Formula & Symmetry & System & Functional & Remark & Result \\
\hline
MgZnSe2 & P-4m2 & La on Mg's site, an ordered alloy & DD-RSH-CAM & this method missed its lab check & highest stable charge q 1 e; lower end of the stable charge-state range 0.00 e \\
BiSbTe$_3$ & P2/m, no. 10 & Ru$_{Bi}$, atomically ordered alloy & DFT-HSE06 & this method missed its lab check & highest stable charge q 0.00 e; lower end of the stable charge-state range -1 e \\
hafnon (HfSiO$_4$) & - & P$_{O}$ & DFT-HSE06 & not checked against measurements & highest stable charge q 7 e \\
cubic Dy$_2$O$_3$ & - & Au$_{i}$ & r2SCAN with HSE06 band edges & a lower state may be missing; the carriers may be the host's own; a charge may not be stable; a further charge may be stable & highest stable charge q 4 e \\
α-MoTe$_2$ & - & Au$_{i}$ & r2SCAN+rVV10 with HSE06 band edges & a lower state may be missing & highest stable charge q 1 e; lower end of the stable charge-state range -1 e \\
zinc-blende CdTe & F-43m & Zr on Cd's site & DD-RSH-CAM & a further charge may be stable & highest stable charge q 2 e; lower end of the stable charge-state range 0.00 e \\
MgZn3Se4 & P-43m & As on Se's site, an ordered alloy & DD-RSH-CAM & a lower state may be missing; a charge may not be stable; a further charge may be stable; this method missed its lab check & highest stable charge q 5 e \\
Bi3SbTe6 & R-3m & interstitial Li, an ordered alloy & DFT-HSE06 & a lower state may be missing; this method missed its lab check & highest stable charge q 1 e; lower end of the stable charge-state range 0.00 e \\
ordered Hf$_{0.5}$Zr$_{0.5}$O$_2$ & P2$_1$, no. 4 & K$_{Hf}$, atomically ordered alloy & r2SCAN with HSE06 band edges & a further charge may be stable & highest stable charge q 2 e; lower end of the stable charge-state range -3 e \\
Zn4SeS3 & P-43m & Te on Se's site, an ordered alloy & DD-RSH-CAM & a charge may not be stable; a further charge may be stable & highest stable charge q 2 e; lower end of the stable charge-state range 0.00 e \\
rhombohedral LaAlO$_3$ & - & Si$_{La}$ & r2SCAN with HSE06 band edges & this method missed its lab check & highest stable charge q 1 e; lower end of the stable charge-state range -1 e \\
GaAl7N8 & Cm & Li on Al's site, an ordered alloy, on the 2a site with 4 N neighbours at a mean 1.90 Å & r2SCAN with HSE06 band edges & a further charge may be stable & highest stable charge q 0.00 e \\